Computed values

crystal; system; method; remark; O 1s core-electron binding energy (CEBE) from the adsorbate-free substrate's vacuum level on a scale anchored to one measured line [eV]; O 1s BE shift from the substrate signal [eV]
hydroxylated α-cristobalite SiO2(101) (single silanols, 4.9 OH/nm²); "surface O atom (bonded to H and Si, and to Y of the adsorbate; donating an H bond to Cl; 0.1 Å above the adsorbate-free surface's top heavy atom) beside the adsorbed product of the step Y-O-H* + HfCl4 → Y-O-HfCl3* + HCl (earlier: YCp3 binds at O-H and loses Cp as CpH, then H2O replaces the grafted group's Cp with OH, releasing CpH (twice)), at a coverage of 0.61/nm²"; HSE06 ΔSCF on r2SCAN+rVV10 geometries; "its lab check passed, but had no case like this; one OH had gained or lost an atom beforehand, which the equation doesn't show; the product may have lower forms"; 539.15; 1.20